Computed values

optB88-vdW//rev-vdW-DF2 run on reaction Ir(MeCp)(cod)* → Ir(cyclo[CCH2CH2CHCHCH2CH2CH])(MeCp)* + H* on Ir(111) precovered with 5.6 CO per nm², 1.61 nm² cell, cod: 1,5-cyclooctadiene (remark: the same calculation in rev-vdW-DF2 missed its lab check on clean surfaces' barriers) finished: barrier height from the adsorbed reactant to the transition state = 0.76 eV
rev-vdW-DF2 run on Me-amd* + BH2* formation from BH2N(C(CH3)(NCH3))(CH3)* on a (10-15)-oriented Ru surface, Me-amd: N,N'-dimethylacetamidinate (remark: this method missed its lab check; a lower, chelated state may have been missed) finished: barrier height from the adsorbed reactant to the transition state = 0.81 eV